First-principles data

formula & case & functional & remark & core-level Ga 2p binding-energy shift (relative to its element's mean in the defect-free film) [eV] \\
\hline
a-InGaZnO$_4$ & Ga atom (with a share of the trapped electrons; neighbours O at 1.92, 1.96 and 1.97 Å; nearest metal Zn at 2.46 Å; 2.87 Å from the defect) at an O vacancy holding one H (charge -1; as H on metal; the missing O was bonded to 1 In, 2 Ga and 1 Zn; nearest metals Zn at 1.8 Å, Ga at 2.2 Å, Ga at 2.4 Å, In at 2.5 Å and Ga at 2.9 Å) & HSE06 ΔSCF on r²SCAN geometries & not checked against measurements; a learned potential made the glass; it may ionize in a larger cell; metals trap two of the electrons, and in HSE06 such forms are almost never as stable as charge +1; includes a lasting rearrangement of the glass; without the cell's charged background, about 0.2 eV higher per unit of positive charge & -0.33 \\